First-principles data

When Ga2BAs3O12 (No. 176) is calculated with DFT (r2SCAN), the heat of formation is -1.7 eV/atom.